{"formula": "CuV(PO4)2", "sg": "P21/m", "xc": "r2SCAN+U", "remark": "with a line 84% as strong at 1016 cm⁻¹", "wavenumber of the strongest IR band [cm⁻¹]": 839}
{"formula": "BaMg4Sn2", "sg": "P42/mnm", "xc": "DFT (r2SCAN)", "shear elastic modulus [GPa]": 24, "elastic modulus [GPa]": 60}
{"formula": "Cr6O11", "sg": "P-1", "case": "(0 1 -1) surface", "xc": "DFT (r2SCAN)", "surface energy [J m⁻²]": 1.45}
{"formula": "MgZnTeSe", "sg": "R3m", "xc": "AMSET without the carriers' screening of phonons (r2SCAN's bands fitted to HSE06's, with spin-orbit coupling)", "AMSET-calculated electron mobility μe at 900 K [cm2/V·s]": 67, "n-type PF_max at 900 K calculated with AMSET [μW/(cm K²)]": 5.5, "AMSET thermopower at n = 10¹⁹ cm⁻³ and T = 900 K [μV K⁻¹]": -222, "ZT at optimal n-type doping (T = 900 K, assumed κL)": 0.34, "AMSET electron mobility along the second-best axis at 900 K [cm2/V·s]": 67, "Fröhlich scattering rate for electrons in the pristine material at 900 K [per ps]": 130.6}
{"formula": "CdAs2", "sg": "I4122", "xc": "r2SCAN+rVV10", "maximum directional lattice thermal conductivity at 300 K from the Boltzmann transport equation with r2SCAN [W/m-K]": 5.46}
{"formula": "lisiguangite (BiCuPtS3)", "xc": "r2SCAN+rVV10", "maximum directional lattice thermal conductivity at 300 K from the Boltzmann transport equation with r2SCAN [W/m-K]": 3.55}
{"formula": "Mn3WO6", "sg": "R-3", "xc": "r2SCAN with the gap of HSE06, with independent particles", "film extinction coefficient at 248 nm": 0.66, "film refractive index at 248 nm": 2.04}
{"formula": "Ti10O13", "sg": "C2/m", "xc": "r2SCAN+DMFT at 600 K with no U on the anions, paramagnetic, from the conductivity under 0.5 eV", "DMFT plasma energy from the partial conductivity sum rule with a cutoff of 0.5 eV [eV]": 4.50}